First-principles data

| crystal | system | functional | remark | BE(O 1s) relative to E_vac of the surface prior to adsorption (single-line experimental calibration) [eV] | O 1s BE shift from the substrate signal [eV] |
|---|---|---|---|---|---|
| α-cristobalite SiO2(101) surface with 4.9 single silanol groups per nm² | surface O atom (bonded to Si, and to Si of the adsorbate; 0.3 Å below the adsorbate-free surface's top heavy atom) beside the adsorbed product of the step O-Si(OEt)3* → O-SiH(OEt)2* + MeCH=O (earlier: Si(OEt)4 binds at O-H and loses OEt as EtOH), coverage 0.61 per nm² | PBEsol ΔSCF on r2SCAN+rVV10 geometries | its lab check passed, but had no case like this; the product may have lower forms | 538.14 | 0.20 |